With r2SCAN+rVV10 + harmonic transition-state theory on rescaled r2SCAN geometries and vibrations, we obtain for S migration by the interstitial mechanism in WN (Pm-3m) (at rest S takes a site of N and pushes that atom out, under 1 bar of S2, as if the solution stayed dilute and no compound formed) (remark: not checked against measurements; the lowest interstitial has a host atom off its site, which may take a high barrier to reach; in the undisturbed crystal it would dissolve less, bind to vacancies more strongly and perhaps move faster; one saddle of the network is mostly a move of host atoms, with an assumed prefactor; a lower path may have been missed) a log10 permeability in atoms/(m·s) at 100 °C of -74.8, a log10 permeability in atoms/(m·s) at 400 °C of -33.9 and a log10 permeability in atoms/(m·s) at 800 °C of -14.8.